Calculations on C substituting for N in Li2PNO2 (Cmc21) (25% C) with HSE06@PBE yield a calculated largest Eg near the Fermi energy of 4.036 eV, a calculated E_LUMO − E_HOMO of 2.614 eV, a total magnetization of the cell of 1 Bohr magnetons and a highest spin magnetic moment among all atomic sites of 0.230 Bohr magnetons.